DFT results

[r2SCAN+rVV10] t-HfO2 (101) slab in vacuum (P42/nmc, 2 cation layers), indexed with a = 3.6 Å, b = 3.6 Å, c = 5.2 Å, 4 × (O → 2 F) per 45 Å² surface cell on each side (remark: not checked against measurements; the film left that phase as it relaxed, and what it became depends on the search): excess normal force per unit width per face along the 7.13 Å cell edge (positive in tension) = 0.68 N/m, excess stress per surface transverse to the 7.13 Å cell edge (positive values tensile) = -0.66 N/m, excess shear stress per face along the 7.13 Å cell edge (absolute value) = 0.85 N/m